rev-vdW-DF2 run on LiAuI4 [P21/c] finished: calculated band gap = 0.50 eV
G0W0 with spin-orbit coupling run on NaSbSe2 [Cc, monoclinic] finished: calculated band gap = 1.36 eV; vs lab value: NaSbSe2 (Fm-3m): band gap 1.3 eV (298 K, approximate)
DFT-PBE run on Ag2Ba9S8 [R-3m, rhombohedral] finished: calculated band gap = 0.08 eV
r²SCAN+U run on Li2FeSnO4 [C2/c] finished: calculated band gap = 1.69 eV